Within r²SCAN with the gap of HSE06, with independent particles, Ba3Y4O9 in R32, No. 155 is found to have a largest principal refractive index in the long-wavelength limit of 1.94 and a WDD single-effective-oscillator energy E_o of 9.3 eV. Within r²SCAN with the gap of HSE06, with independent particles, GaAsSe3 in Cmc2_1, No. 36 is found to have a largest principal refractive index in the long-wavelength limit of 4.02 and a WDD single-effective-oscillator energy E_o of 3.1 eV. AgIn5Te8 in P-42m, No. 111 was studied in r²SCAN+rVV10 with the gap of HSE06, with independent particles, where its largest principal refractive index in the long-wavelength limit equals 3.05 and its WDD single-effective-oscillator energy E_o equals 3.5 eV. Within r²SCAN with the gap of HSE06, with independent particles, NaTaN2 in I-42d, No. 122 is found to have a largest principal refractive index in the long-wavelength limit of 2.32 and a WDD single-effective-oscillator energy E_o of 6.3 eV. Pb3ZrTi2O9 in Pmm2, No. 25 was studied in r²SCAN with the gap of HSE06, with independent particles, where its largest principal refractive index in the long-wavelength limit equals 2.33 and its WDD single-effective-oscillator energy E_o equals 7.5 eV. Within r²SCAN with the gap of HSE06, with independent particles, Sr2TaN3 in C2/c, No. 15 is found to have a largest principal refractive index in the long-wavelength limit of 2.32 and a WDD single-effective-oscillator energy E_o of 6.7 eV. Sr3CaTi4O12 in Pm, No. 6 was studied in r²SCAN with the gap of HSE06, with independent particles, where its largest principal refractive index in the long-wavelength limit equals 2.21 and its WDD single-effective-oscillator energy E_o equals 7.4 eV. tetragonal perovskite PbTiO3 was studied in r²SCAN with the gap of HSE06, with independent particles, where its largest principal refractive index in the long-wavelength limit equals 2.38 and its WDD single-effective-oscillator energy E_o equals 7.5 eV. Within r²SCAN with the gap of HSE06, with independent particles, GaSiO3 in C2/c, No. 15 is found to have a largest principal refractive index in the long-wavelength limit of 1.92 and a WDD single-effective-oscillator energy E_o of 8.8 eV. zinc-blende AlAs in F-43m was studied in r²SCAN with the gap of HSE06, with independent particles, where its largest principal refractive index in the long-wavelength limit equals 2.84 and its WDD single-effective-oscillator energy E_o equals 5.1 eV. Within r²SCAN with the gap of HSE06, with independent particles, Sr2Sn in Pnma is found to have a largest principal refractive index in the long-wavelength limit of 3.73 and a WDD single-effective-oscillator energy E_o of 2.1 eV. Mg2ZnAs2 in P3m1, No. 156 was studied in r²SCAN with the gap of HSE06, with independent particles, where its largest principal refractive index in the long-wavelength limit equals 3.32 and its WDD single-effective-oscillator energy E_o equals 3.8 eV.